Within r2SCAN+SOC, a neutral Ag-on-In antisite in Y3PtAuAgIn3 [P3] (27-atom cell, from the pure elements) (remark: doubtful: it includes the strain energy of another functional's geometry) is found to have a formation energy E_f of 0.72 eV.
Within SevenNet-l3i5 (machine-learned potential), neutral Vac_{S} in ordered HfS₀.₅Se₁.₅ [#156] (pure-element reservoirs, 24-atom supercell) (remark: doubtful: it includes the strain energy of another functional's geometry) is found to have a formation energy E_f of 3.48 eV.
Within MACE-MPA-0 (machine-learned potential), neutral Ca_{Ba} in BaCaGa [#129] (pure-element reservoirs, 24-atom supercell) is found to have a formation energy E_f of 0.21 eV.
Within PET-OMat-S (machine-learned potential), neutral Vac_{Zn} in rock salt ZnO [#225] (32-atom simulation cell, Zn-rich chemical potentials) is found to have a formation energy E_f of 3.46 eV.
A neutral P vacancy (next to 1 Al, 2 Ga and 1 In) in In2GaAlP4 [Pc] (32-atom cell, from the pure elements) was studied in DFT (LDA) (remark: doubtful: it includes the strain energy of another functional's geometry), where its formation energy E_f equals 3.31 eV.
Neutral Pd_{Sn} in Pd₂AgSn [#123] (pure-element reservoirs, 32-atom supercell) was studied in DFT-r2SCAN (remark: doubtful: it relaxed to a cell whose proportions differ from the given one's by over 8%), where its formation energy E_f equals 0.37 eV.
Neutral Vac_{O} (4-fold site) in SrTcO₃ [#74] (pure-element reservoirs, 30-atom supercell) was studied in DFT-PBEsol, where its formation energy E_f equals 4.20 eV.
Within vdW-DF3-opt1, neutral Zrᵢ in Zr₂InGa₂ [#127] (pure-element reservoirs, 30-atom supercell) (remark: doubtful: it includes the strain energy of another functional's geometry) is found to have a formation energy E_f of -0.22 eV.
Within DFT-r2SCAN, neutral Vac_{F} in LiF₂H [#194] (pure-element reservoirs, 32-atom supercell) is found to have a formation energy E_f of 6.57 eV.
Within DFT-HSE06, neutral Zn_{Ag} in Zr₄AgZn [#123] (pure-element reservoirs, 24-atom supercell) (remark: doubtful: it includes the strain energy of another functional's geometry) is found to have a formation energy E_f of -0.14 eV.
Neutral Csᵢ in double perovskite Cs₂NaInBr₆ (pure-element reservoirs, 30-atom supercell) was studied in mBEEF (remark: doubtful: it includes the strain energy of another functional's geometry), where its formation energy E_f equals 0.39 eV.
Within SCAN, neutral Taᵢ in MoTaS₂Se₂ [#187] (pure-element reservoirs, 24-atom supercell) (remark: doubtful: it includes the strain energy of another functional's geometry) is found to have a formation energy E_f of 0.55 eV.
A neutral Te-on-S antisite (site 2 of 5) in ZrMo3S5Te3 [P3m1] (36-atom cell, from the pure elements) was studied in DFT (LDA) (remark: doubtful: it includes the strain energy of another functional's geometry), where its formation energy E_f equals 0.88 eV.
Neutral Vac_{In} (site 2 of 2) in In₂NAs [#26] (pure-element reservoirs, 32-atom supercell) was studied in PET-MAD-S 1.6 (machine-learned potential), where its formation energy E_f equals 3.27 eV.
Within DFT-HSE06, a neutral Pt-on-Si antisite (4-fold site) in Sr2Pt4Si3 [C2] (36-atom cell, from the pure elements) (remark: doubtful: it includes the strain energy of another functional's geometry) is found to have a formation energy E_f of 1.09 eV.
Neutral Vac_{N} (next to 5 Ti and 1 Zr) in HfZr₃Ti₄N₄ [#6] (pure-element reservoirs, 24-atom supercell) was studied in r2SCAN+rVV10, where its formation energy E_f equals 4.52 eV.
Neutral Vac_{Fe} (next to 8 Fe) in Fe₅GaGe₂ [#139] (pure-element reservoirs, 32-atom supercell) was studied in DFT-PBEsol (remark: doubtful), where its formation energy E_f equals 1.92 eV.
Within r2SCAN+D3(BJ)-ATM, neutral S_{Se} (site 1 of 5) in Ta₂W₃S₅Se₅ [#8] (pure-element reservoirs, 30-atom supercell) is found to have a formation energy E_f of -0.53 eV.
Within rVV10, neutral Ta_{Ru} in MgTaRuIr [#216] (pure-element reservoirs, 32-atom supercell) (remark: doubtful: it includes the strain energy of another functional's geometry) is found to have a formation energy E_f of 2.89 eV.
Within DFT-HSE06, neutral La_{Rh} in LaRhSiN [#129] (pure-element reservoirs, 32-atom supercell) (remark: doubtful: it includes the strain energy of another functional's geometry) is found to have a formation energy E_f of 6.25 eV.
Neutral Vac_{O} (next to 3 Zr) in PbZrO₃ [#14] (pure-element reservoirs, 40-atom supercell) was studied in DFT-PBEsol, where its formation energy E_f equals 6.05 eV.
A neutral Pt vacancy (next to 2 Al and 10 Pt) in Pt7Al [Fm-3m] (32-atom cell, Al-rich) was studied in rSCAN (remark: doubtful: it includes the strain energy of another functional's geometry), where its formation energy E_f equals 0.52 eV.
Within MS-B86bl, a neutral Ni vacancy (12-fold site) in Ni6BSi2 [P31m] (27-atom cell, from the pure elements) (remark: doubtful: it includes the strain energy of another functional's geometry) is found to have a formation energy E_f of 1.66 eV.
Neutral Vac_{Bi} (site 2 of 2) in LiAgBi₂Se₄ [#10] (pure-element reservoirs, 32-atom supercell) was studied in r2SCAN+SOC (remark: doubtful: it includes the strain energy of another functional's geometry), where its formation energy E_f equals 2.23 eV.
Within DFT-HSE06, neutral Sn_{Te} (site 6 of 7) in Sn₄Ge₄SeTe₇ [#1] (pure-element reservoirs, 32-atom supercell) (remark: doubtful: it includes the strain energy of another functional's geometry) is found to have a formation energy E_f of 1.73 eV.
Within r2SCAN+SOC, neutral Zn_{Cd} in a sheet of CdZn₂Se₃ (pure-element reservoirs, 36-atom supercell) (remark: doubtful: it includes the strain energy of another functional's geometry) is found to have a formation energy E_f of -0.31 eV.
Neutral Oᵢ in ordered Zr₀.₂Ti₀.₈S₂ [#164] (pure-element reservoirs, 45-atom supercell) was studied in BEEF-vdW (remark: doubtful: it includes the strain energy of another functional's geometry), where its formation energy E_f equals -0.72 eV.
Within DFT-r2SCAN, neutral Vac_{Bi} in Ca₂BiO₄ [#227] (pure-element reservoirs, 56-atom supercell) (remark: doubtful) is found to have a formation energy E_f of 6.37 eV.
Neutral Pᵢ in YZrP₂ [#166] (pure-element reservoirs, 28-atom supercell) was studied in DFT-r2SCAN, where its formation energy E_f equals 3.56 eV.
A neutral S vacancy (next to 1 Mn and 2 Sn) in Mn2SnS6 [C2/m] (27-atom cell, from the pure elements) was studied in MACE-MPA-0 (machine-learned potential) (remark: doubtful: it includes the strain energy of another functional's geometry), where its formation energy E_f equals 0.97 eV.
Within DFT-HSE06, neutral Vac_{Zn} in Rh₄ZnGe₂ [#123] (pure-element reservoirs, 28-atom supercell) (remark: doubtful: it includes the strain energy of another functional's geometry) is found to have a formation energy E_f of 1.65 eV.
Within DFT-r2SCAN, a neutral As vacancy (4-fold site) in Ba2Ag4BiAs3 [P-4m2] (30-atom cell, from the pure elements) is found to have a formation energy E_f of 0.47 eV.